According to r2SCAN, hexagonal CsScSn in P6$_3$/mmc has an E$_{form}$ of -0.06 eV per atom.
According to r2SCAN, cubic KScOsO$_6$ in F-43m has an E$_{form}$ of -1.92 eV per atom.